DFT results

CaBi2Te4 (space group No. 166); HSE06; calculated bandgap energy 1.24 eV
LaAgSi2 (space group No. 63); r2SCAN; volume-normalized absorption cross section of a small nanosphere in water (400–700 nm) 14 μm²/μm³; volume-normalized absorption cross section of a small nanosphere in water (700–1350 nm) 6.3 μm²/μm³